formula & space group & method & volume [Å³/atom] \\
\hline
ZnCd₃S₂Se₂ & P3m1, #156 & PBEsol+D3 & 24.6 \\